DFT results

N on C's site next to O on C's site in 4H-SiC (P63mc) (in its lowest form at each charge) was studied in r²SCAN (remark: not checked against measurements), where its lowest principal elastic dipole moment at charge +1 and EF = Ev (positive sign: defect expands the lattice) equals -14.6 eV, its intermediate principal component of the defect elastic dipole in charge state +1, Fermi energy at the valence-band maximum, positive for a defect that expands the host equals -3.4 eV and its maximum principal elastic dipole, charge +1, EF − E_VBM = 0 (positive for expansion) equals 22.0 eV.
A Mg_Si-V_N pair in beta-Si3N4 (P63/m) (ground-state configuration in each charge state) was studied in HSE06 (remark: not checked against measurements), where its lowest principal elastic dipole moment at charge -1 and EF = Ev (positive sign: defect expands the lattice) equals -2.0 eV, its intermediate principal component of the defect elastic dipole in charge state -1, Fermi energy at the valence-band maximum, positive for a defect that expands the host equals 6.5 eV and its maximum principal elastic dipole, charge -1, EF − E_VBM = 0 (positive for expansion) equals 11.4 eV.
Fe_Zn in wurtzite ZnO (ground-state configuration in each charge state) was studied in HSE06 (remark: not checked against measurements), where its minimum principal component of the elastic dipole tensor for q = 0 (positive = expansive) equals 0.8 eV, its intermediate eigenvalue of the elastic dipole tensor in charge state 0 (positive for lattice expansion) equals 1.0 eV and its elastic dipole tensor, max. principal value (q = 0, > 0 for expansion) equals 2.0 eV.
Ru_Al in sapphire (Al2O3) (ground-state configuration in each charge state) was studied in DD-r²SCAN (remark: not checked against measurements), where its lowest principal elastic dipole moment at charge -1 and EF = Ev (positive sign: defect expands the lattice) equals 8.3 eV, its intermediate principal component of the defect elastic dipole in charge state -1, Fermi energy at the valence-band maximum, positive for a defect that expands the host equals 17.1 eV and its maximum principal elastic dipole, charge -1, EF − E_VBM = 0 (positive for expansion) equals 17.1 eV.
Within HSE06, N on O's site next to interstitial H in MgO (Fm-3m) (in its lowest form at each charge) (remark: the supercell may bias an open shell's anisotropy; not checked against measurements) is found to have a lowest principal elastic dipole moment at charge +1 and EF = Ev (positive sign: defect expands the lattice) of 4.2 eV, an intermediate principal component of the defect elastic dipole in charge state +1, Fermi energy at the valence-band maximum, positive for a defect that expands the host of 5.3 eV and a maximum principal elastic dipole, charge +1, EF − E_VBM = 0 (positive for expansion) of 10.7 eV.
Co_Si in sinoite (Si2N2O) (ground-state configuration in each charge state) was studied in HSE06 (remark: the supercell may bias an open shell's anisotropy; not checked against measurements), where its lowest principal elastic dipole moment at charge -1 and EF = Ev (positive sign: defect expands the lattice) equals 5.6 eV, its intermediate principal component of the defect elastic dipole in charge state -1, Fermi energy at the valence-band maximum, positive for a defect that expands the host equals 10.1 eV and its maximum principal elastic dipole, charge -1, EF − E_VBM = 0 (positive for expansion) equals 12.7 eV.
A F_N-F_N pair in hexagonal GaN (ground-state configuration in each charge state) was studied in HSE06 (remark: not checked against measurements), where its minimum principal component of the elastic dipole tensor for q = 0 (positive = expansive) equals 1.9 eV, its intermediate eigenvalue of the elastic dipole tensor in charge state 0 (positive for lattice expansion) equals 13.3 eV and its elastic dipole tensor, max. principal value (q = 0, > 0 for expansion) equals 20.2 eV.
Au_i in monoclinic HfO2 (P21/c) (ground-state configuration in each charge state) was studied in r²SCAN (remark: a doubtful state; not checked against measurements), where its lowest principal elastic dipole moment at charge -1 and EF = Ev (positive sign: defect expands the lattice) equals 10.1 eV, its intermediate principal component of the defect elastic dipole in charge state -1, Fermi energy at the valence-band maximum, positive for a defect that expands the host equals 19.2 eV and its maximum principal elastic dipole, charge -1, EF − E_VBM = 0 (positive for expansion) equals 24.1 eV.
An O_i-O_i pair in cubic In2O3 (ground-state configuration in each charge state) was studied in HSE06 (remark: the supercell may bias an open shell's anisotropy; not checked against measurements), where its lowest principal elastic dipole moment at charge +1 and EF = Ev (positive sign: defect expands the lattice) equals 13.6 eV, its intermediate principal component of the defect elastic dipole in charge state +1, Fermi energy at the valence-band maximum, positive for a defect that expands the host equals 19.4 eV and its maximum principal elastic dipole, charge +1, EF − E_VBM = 0 (positive for expansion) equals 25.2 eV.
Within HSE06, Al on Si's site in alpha-quartz SiO2 (P3221) (in its lowest form at each charge) (remark: the supercell may bias an open shell's anisotropy; not checked against measurements) is found to have a lowest principal elastic dipole moment at charge +1 and EF = Ev (positive sign: defect expands the lattice) of -1.2 eV, an intermediate principal component of the defect elastic dipole in charge state +1, Fermi energy at the valence-band maximum, positive for a defect that expands the host of 1.7 eV and a maximum principal elastic dipole, charge +1, EF − E_VBM = 0 (positive for expansion) of 5.6 eV.
Within r²SCAN, Nb_Zr in monoclinic ZrO2 (P21/c) (ground-state configuration in each charge state) (remark: the supercell may bias an open shell's anisotropy; not checked against measurements) is found to have a minimum principal component of the elastic dipole tensor for q = 0 (positive = expansive) of -5.2 eV, an intermediate eigenvalue of the elastic dipole tensor in charge state 0 (positive for lattice expansion) of -2.5 eV and an elastic dipole tensor, max. principal value (q = 0, > 0 for expansion) of -0.7 eV.
Within HSE06, a F_O-N_O pair in beta-Ga2O3 (ground-state configuration in each charge state) (remark: not checked against measurements) is found to have a minimum principal component of the elastic dipole tensor for q = 0 (positive = expansive) of 4.4 eV, an intermediate eigenvalue of the elastic dipole tensor in charge state 0 (positive for lattice expansion) of 5.2 eV and an elastic dipole tensor, max. principal value (q = 0, > 0 for expansion) of 5.3 eV.
A vacancy of O in hexagonal La2O3 (P-3m1) (in its lowest form at each charge) was studied in r²SCAN (remark: the supercell may bias an open shell's anisotropy; not checked against measurements), where its lowest principal elastic dipole moment at charge +1 and EF = Ev (positive sign: defect expands the lattice) equals 2.9 eV, its intermediate principal component of the defect elastic dipole in charge state +1, Fermi energy at the valence-band maximum, positive for a defect that expands the host equals 3.8 eV and its maximum principal elastic dipole, charge +1, EF − E_VBM = 0 (positive for expansion) equals 3.8 eV.
W on Hf's site in HfZrO4 (Pc) (an ordered alloy, in its lowest form at each charge) was studied in HSE06 (remark: the supercell may bias an open shell's anisotropy; not checked against measurements), where its minimum principal component of the elastic dipole tensor for q = 0 (positive = expansive) equals -4.3 eV, its intermediate eigenvalue of the elastic dipole tensor in charge state 0 (positive for lattice expansion) equals -3.3 eV and its elastic dipole tensor, max. principal value (q = 0, > 0 for expansion) equals -3.0 eV.
Within HSE06, H_i in diamond cubic Si (most stable configuration on the diffusion path) (remark: the same calculation in r2SCAN missed its lab check) is found to have a lowest principal elastic dipole moment at charge -1 and EF = Ev (positive sign: defect expands the lattice) of -1.3 eV, an intermediate principal component of the defect elastic dipole in charge state -1, Fermi energy at the valence-band maximum, positive for a defect that expands the host of 0.8 eV and a maximum principal elastic dipole, charge -1, EF − E_VBM = 0 (positive for expansion) of 0.8 eV.
Within HSE06, Ag_Ga in InGaZnO4 (P2/m) (ordered cation sublattice, most stable configuration taken separately for each charge state) (remark: the supercell may bias an open shell's anisotropy; not checked against measurements) is found to have a lowest principal elastic dipole moment at charge +1 and EF = Ev (positive sign: defect expands the lattice) of 6.6 eV, an intermediate principal component of the defect elastic dipole in charge state +1, Fermi energy at the valence-band maximum, positive for a defect that expands the host of 10.1 eV and a maximum principal elastic dipole, charge +1, EF − E_VBM = 0 (positive for expansion) of 11.8 eV.